Calculations on MgZnPbSnTe4 (P2/m) with PBEsol (remark: without LO-TO splitting) yield a highest zone-center phonon of 196 cm-1.
With PBEsol, we obtain for Cd2Zn2Se3Te (Pm) (remark: without LO-TO splitting) a highest zone-center phonon of 209 cm-1.